crystal, space group, functional, formation energy [eV per atom]
Ti₂Ru₃RhSi₂, Pn3̄m, DFT-r2SCAN, -0.92